Fr2NaAlI6 (space group Fm-3m) was studied in r2SCAN+rVV10, where its volume per atom equals 41 Å3/atom.
SnS (tin sulfide) (space group No. 186) was studied in r2SCAN+rVV10, where its ρ equals 4.77 g cm⁻³, its ΔE vs. competing phases equals 101 meV atom⁻¹ and its cohesive energy per atom equals 3.69 eV per atom. Measurements on SnS (Pnma) find a cohesive energy of 3.53 eV per atom (heats of formation). Measurements on SnS (herzenbergite, Pnma) find a density of 5.22 g/cm³.
Cl1 I1 (space group No. 14) was studied in rev-vdW-DF2, where its ρ equals 4.03 g cm⁻³ and its ΔE vs. competing phases equals -3 meV atom⁻¹. Measurements on it find a density of 3.86 g/cm³ (α, 273 K).
Within r2SCAN, Br1 F2 I1 Ra2 (space group No. 99) is found to have a static dielectric constant ε0 of 9.
Within r2SCAN, Cu2 O6 Se1 W2 (space group No. 227) is found to have a formation energy of -1.6 eV per atom.
Bi2 O7 Si2 (space group No. 12) was studied in BEEF-vdW, where its ρ equals 6.10 g cm⁻³.
Within r2SCAN, Tl3BO3 (space group P63/m) is found to have an electron density-of-states effective mass of 0.39 m₀, a m*e along the lightest axis of 0.35 m₀, a maximum directional electron effective mass of 0.49 m₀, an energy of the next band above the CBM at the same k-point, relative to the CBM of 0.26 eV, a m*_DOS,h of 2.64 m₀ and a minimum eigenvalue of the hole effective-mass tensor of 1.20 m₀.
F1 H3 N1 (space group No. 166) was studied in optB86b-vdW, where its net magnetization equals 0.0 μ_B/atom.
Within PBEsol, AlHf3N2 (aluminum hafnium nitride) (space group No. 194) is found to have a clean-limit coherence length of 977 nm, a λ⟨ω²⟩ of 524 meV², a London penetration depth λL in the clean limit of 81 nm and an ωln of 24.4 meV.
Na2Be2O3 (sodium beryllium oxide) (space group No. 12) was studied in r2SCAN, where its formation energy equals -2.3 eV per atom.
CaBe2N2 (calcium beryllium nitride) (space group No. 140) was studied in r2SCAN, where its net magnetization equals 0.0 μ_B/atom.
Within r2SCAN, RbBi2F7 (rubidium bismuth fluoride) (space group No. 35) is found to have a ρ of 5.86 g cm⁻³, a ΔE vs. competing phases of 27 meV atom⁻¹ and a cohesive energy per atom of 3.84 eV per atom.